With r²SCAN+U, we obtain for Ag2Fe2ZrO5 (P6_3/mmc, hexagonal) a density ρ of 6.34 g cm⁻³, a formation energy with respect to competing phases of 397 meV per atom and a Fermi-level density of states of 0.34 per eV per atom.

Calculations on BiAsTeSe2 (R3m) with HSE06 yield a calculated smallest direct gap of 0.69 eV.

With r²SCAN+rVV10, we obtain for Ge3SiTe5 (P2_1/c, monoclinic) a density ρ of 5.34 g cm⁻³, a formation energy with respect to competing phases of 15 meV per atom and a cohesion energy of 3.34 eV per atom.

With r²SCAN+U, we obtain for GaTiIrO5 (Cc, monoclinic) a net magnetization of 0.0 μ_B/atom.

Calculations on ZnGaPO (P2_1, monoclinic) (non-spin-polarized) with r²SCAN+rVV10 yield a density ρ of 4.76 g cm⁻³ and a cohesion energy of 3.83 eV per atom.

With r2SCAN, we obtain for TlAgF4 (C2/c, monoclinic) a density ρ of 7.42 g cm⁻³, a formation energy with respect to competing phases of 22 meV per atom and a cohesion energy of 3.14 eV per atom.

With r²SCAN+rVV10, we obtain for RhAs4 (P21/m) an atomic volume of 19 Å3/atom.

With HSE06, we obtain for K2Fe2Si2O7(O2) (P-1, triclinic) a calculated smallest direct gap of 4.01 eV.

Calculations on TaNbSb2 (C2/m) with r²SCAN+rVV10 yield an atomic volume of 22 Å3/atom.

With r2SCAN, we obtain for HfTi2N4 (C2/c) a formation energy with respect to competing phases of 112 meV per atom and a cohesion energy of 6.63 eV per atom.

With r²SCAN+rVV10, we obtain for Cu4SnO4 (Pcca, orthorhombic) a formation enthalpy of -0.9 eV per atom.

With r²SCAN+rVV10, we obtain for Ag2PtMoTe6 (P-31m) a density ρ of 7.91 g cm⁻³, a formation energy with respect to competing phases of 223 meV per atom, a cohesion energy of 3.37 eV per atom and a Fermi-level density of states of 0.78 per eV per atom.

With r²SCAN+DMFT at 600 K with a fixed double counting, we obtain for Ba2Fe3IrAs4 (C222, orthorhombic) (double counting: fixed, bands: r2scan, kelvin: 600) a spectral weight on magnetic ions normalised to the total at the poorer edge of the DMFT energy gap, assigned 0 if there is no gap or a broad band sets it of 0.00 %.

With r²SCAN+U, we obtain for Ni9O10 (P-1, triclinic) a highest magnetic moment on any atom of 1.66 Bohr magnetons, a net magnetization of 0.00 T and an energy change from FM to the most stable non-FM ordering of -68 meV per magnetic atom.

Calculations on LiCrHB2O6 (C2/c, monoclinic) with r²SCAN+U yield a highest magnetic moment on any atom of 1.83 Bohr magnetons, a net magnetization of 0.29 T and an energy change from FM to the most stable non-FM ordering of 4 meV per magnetic atom.

Calculations on Ca6Pd5RhF24 (P-1, triclinic) with HSE06 yield a calculated energy band gap of 2.7 eV.

With PBEsol+DMFT at 600 K, paramagnetic, we obtain for RuNb3O10 (I4/mmm) (double counting: following, bands: pbesol, kelvin: 600) a gap in the paramagnetic DMFT spectral function of 0.0 eV, a DMFT mass enhancement of 1.49, a Sommerfeld coefficient γ per formula unit from DMFT of 22.7 mJ/(mol K²), a largest dynamically screened local magnetic moment along a single axis in the paramagnetic phase (DMFT) of 0.67 Bohr magnetons and a maximum DMFT instantaneous local moment √⟨m_z²⟩ of 1.74 Bohr magnetons.

With r2SCAN, we obtain for SrHf2CoP4 (Cmcm, orthorhombic) a highest magnetic moment on any atom of 1.35 Bohr magnetons, a net magnetization of 0.00 T, an abs(P(EF)) of 0.00 % and an energy change from FM to the most stable non-FM ordering of -44 meV per magnetic atom.

Calculations on MgTi3O4 (Pm-3m, cubic) with r²SCAN+U yield a highest magnetic moment on any atom of 1.24 Bohr magnetons, a net magnetization of 0.00 T and an energy change from FM to the most stable non-FM ordering of -178 meV per magnetic atom.

Calculations on Ba3ScInN4 (Pnna, orthorhombic) with r²SCAN+rVV10 yield a formation enthalpy of -0.9 eV per atom.

With r²SCAN+U+rVV10, we obtain for K2NaScAl2V8Si14O46 (P1, triclinic) a formation enthalpy of -2.9 eV per atom.

With r²SCAN+U, we obtain for CuNiF6 (P-1, triclinic) a K0 of 57 GPa.

With PET-OMat, harmonic, on a structure that the potential relaxed and DFT didn't, we obtain for Y2RuO5 (C2/m, monoclinic) a minimum optical mode frequency at Γ from a machine-learning force field (MLFF, imaginary modes negative) of 112 1/cm, a highest Γ-point phonon frequency without LO-TO splitting (machine-learning potential) of 648 1/cm, a MLIP-predicted frequency of the softest cell-doubling mode (negative for an unstable mode) of 49 1/cm, a largest imaginary phonon frequency from a machine-learning potential (given as negative, 0 if none) of 0 1/cm, a highest phonon wavenumber calculated with a machine-learning force field of 665 1/cm and a ⟨ωph⟩ (ML potential) of 323 1/cm.

With r2SCAN, we obtain for Pu5AgHg2 (Cmcm, orthorhombic) a highest magnetic moment on any atom of 5.52 Bohr magnetons, a net magnetization of 1.69 T, an abs(P(EF)) of 55 % and an energy change from FM to the most stable non-FM ordering of 11 meV per magnetic atom.

Calculations on SrBiCoSbO6 (Pbca) with r²SCAN+U yield a formation enthalpy of -1.9 eV per atom.

Calculations on Ti2Nb3C (C2, monoclinic) with r2SCAN yield an atomic volume of 16 Å3/atom.

Calculations on CuTaO3 (C2/m, monoclinic) with r2SCAN yield an atomic volume of 15 Å3/atom.

With r2SCAN, we obtain for Ni4Pd4Cu (I4/mmm, tetragonal) a net magnetization of 0.5 μ_B/atom.

Calculations on GaSnO2 (R-3m, rhombohedral) with r2SCAN yield a density ρ of 6.90 g cm⁻³, a formation energy with respect to competing phases of 131 meV per atom, a cohesion energy of 4.47 eV per atom and a Fermi-level density of states of 0.10 per eV per atom.

With PBEsol, we obtain for Cr6PdGa4 (P4/mmm, tetragonal) a density ρ of 8.38 g cm⁻³, a formation energy with respect to competing phases of 40 meV per atom and a Fermi-level density of states of 0.51 per eV per atom.

With r2SCAN, we obtain for Al2TiO5 (C2/c, monoclinic) (non-spin-polarized) a formation enthalpy of -3.3 eV per atom. In the lab, Al2TiO5 (Cmcm) shows a formation enthalpy of -2625.5 kJ/mol (298 K).

Calculations on Mo3BN5 (Cm, monoclinic) with r2SCAN (remark: the magnetic order is undecided) yield a highest magnetic moment on any atom of 0.61 Bohr magnetons, a net magnetization of 0.02 T, an abs(P(EF)) of 46 % and an energy change from FM to the most stable non-FM ordering of 0.0 meV per magnetic atom.